DFT results

## Ge cluster model GeH(GeH3)F-GeH3 undergoing Ge-Ge oxidation by peroxyacetic acid in water, stepwise oxidative pathway, 1 M etchant, 3 added explicit waters
r²SCAN-D4/SMD//B3LYP-D4 results
remark: this method missed its lab check
Gibbs free energy of the reactant complex relative to the separated reactants at 25 °C: 25.6 kJ mol⁻¹
Gibbs free energy of the intermediate (adduct) relative to the separated reactants at 25 °C: 48.3 kJ mol⁻¹
ΔG(TS2) vs. separated reactants (Ge–O forming, Ge–Ge and O–O breaking, 25 °C): 69.7 kJ mol⁻¹
G_rel of the product complex (25 °C, reference: infinitely separated reactants): -341.3 kJ mol⁻¹

## Mo3Si (space group Pm-3n), Ge on Si's site
RPBE results
remark: not checked against measurements
relative formation energy of Ge (most stable site = 0) under extreme Mo-rich conditions, at which a native defect forms at no energy cost: 0.00 eV
relative formation energy of Ge (most stable site = 0) under extreme Si-rich conditions, at which a native defect forms at no energy cost: 0.00 eV
formation energy relative to the most stable Ge site, at the midpoint of the chemical potential range: 0.00 eV

## SiCl2F2* → SiClF2* + Cl* on Ni/Si-terminated NiSi(111)
harmonic transition-state theory on RPBE//rev-vdW-DF2 results
remark: the reactant is unbound in this method, so this means little
log10 of the forward rate constant in s⁻¹ at 200 °C: 4.5
log10 of the forward rate constant in s⁻¹ at 300 °C: 5.8
log10 of the forward rate constant in s⁻¹ at 400 °C: 6.8

## reaction star-C4* → CCC* + C* on Ru/Si-terminated CsCl-type RuSi(110), star-C4: three bare carbon atoms around a fourth
optB88-vdW//rev-vdW-DF2 results
remark: the same calculation in rev-vdW-DF2 missed its lab check
Ea from the adsorbed reactant: 1.22 eV